At the r2SCAN level, YRhAg (space group P6<sub>3</sub>/mmc) shows a resistivity–mean free path product along the worst axis of 16.9 ×10⁻¹⁶ Ω m².
At the r2SCAN+rVV10 level, BaZrAs (space group P4/nmm) shows a resistivity–mean free path product along the worst axis of 53.6 ×10⁻¹⁶ Ω m².
At the r2SCAN level, FePd<sub>5</sub>Zn<sub>4</sub> (space group P4/mmm) shows a resistivity–mean free path product along the worst axis of 14.0 ×10⁻¹⁶ Ω m² and a spin polarization P of the electric current of 53 %.
According to r2SCAN, CaCuSb (space group P-6m2) has a resistivity–mean free path product along the worst axis of 215 ×10⁻¹⁶ Ω m².